{"formula": "rhombohedral strontium calcium platinum silicide (Sr₂CaPt₇Si₂)", "sg": "R3̄m, no. 166", "xc": "DFT-r2SCAN", "Sr 4d PDOS at E_F (states/eV/Sr atom)": 0.28, "Ca 3d PDOS at E_F (states/eV/Ca atom)": 0.18, "Pt 5d PDOS at E_F (states/eV/Pt atom)": 0.21, "Si 3p PDOS at E_F (states/eV/Si atom)": 0.30}
{"formula": "Y3Rh4Ge4", "sg": "Immm", "xc": "DFT-r2SCAN", "C44 [GPa]": 46.9, "C55 [GPa]": 69.4, "C66 [GPa]": 82.2}
{"formula": "orthorhombic silver aluminum tin selenide (AgAlSnSe₄)", "sg": "Imma, no. 74", "xc": "DFT-r2SCAN", "m_e* along a [m0]": 0.11, "electron effective mass along the c axis [m0]": 0.11, "effective electron mass in the b direction [m0]": 0.23}
{"formula": "trigonal potassium barium rhodium hydride (KBa₂RhH₈)", "sg": "P3̄m1, no. 164", "xc": "DFT-r2SCAN", "energy separation between the two highest valence bands [eV]": 1.79}
{"formula": "Li3PaPu3S8", "sg": "R-3m", "xc": "DFT-r2SCAN", "net magnetization [Bohr magnetons per atom]": 1.07}
{"formula": "tetragonal francium magnesium fluoride (Fr₃Mg₂F₇)", "sg": "I4/mmm, no. 139", "xc": "DFT-r2SCAN", "energy separation between the two highest valence bands [eV]": 0.00}
{"formula": "orthorhombic potassium uranium tantalum oxide (KUTaO₆)", "sg": "Imma, no. 74", "xc": "DFT-r2SCAN", "atomic volume [Å3/atom]": 17.4}
{"formula": "rhombohedral C₂FeO₆Rb", "sg": "R3̄, no. 148", "xc": "r2SCAN+U", "mean Fe spin moment together with the spin it induces in its surroundings [μ_B]": 5}
{"formula": "monoclinic Ba₆Bi₂PS", "sg": "P2₁/c, no. 14", "xc": "r2SCAN+rVV10", "net magnetization [Bohr magnetons per atom]": 0.10}
{"formula": "tetragonal Sc-Ti-Cu compound Sc₃TiCu₄", "sg": "P4/mmm, no. 123", "xc": "DFT-r2SCAN", "atomic volume [Å3/atom]": 16.3}
{"formula": "Hf3ZrC4", "sg": "Pm-3m", "xc": "DFT-r2SCAN", "atomic volume [Å3/atom]": 12.6}
{"formula": "monoclinic tantalum platinum nitride (Ta₃PtN)", "sg": "P2₁/m, no. 11", "xc": "DFT-r2SCAN", "ρλ product along the least favorable axis [×10⁻¹⁶ Ω m²]": 28.8}
{"formula": "trigonal AsB₂Rh₉Y₃", "sg": "P3̄m1, no. 164", "xc": "DFT-r2SCAN", "electronic density of states at the Fermi level N(E_F) [per eV per atom]": 0.58}
{"formula": "tetragonal Y-Ir-Cu-Al compound Y₂Ir₃CuAl₄", "sg": "P4̄m2, no. 115", "xc": "DFT-r2SCAN", "modulus of rigidity [GPa]": 28.8, "Young's modulus of elasticity [GPa]": 80.8, "Poisson ratio (ν)": 0.40, "theoretical density [g/cm³]": 8.72, "bulk modulus B [GPa]": 135, "universal anisotropy index (5G_V/G_R + K_V/K_R − 6)": 1.0}
{"formula": "hexagonal Mn₄Sb₃Te", "sg": "P6̄m2, no. 187", "xc": "DFT-r2SCAN", "closest Mn–Sb contact distance [Å]": 2.77, "closest Mn–Te contact distance [Å]": 2.88}
{"formula": "monoclinic rubidium silver protactinium telluride (RbAgPaTe₃)", "sg": "P2₁/m, no. 11", "xc": "r2SCAN+rVV10", "theoretical smallest valence-to-conduction band separation at the same k-point [eV]": 0.73, "theoretical band gap with SOC [eV]": 0.54}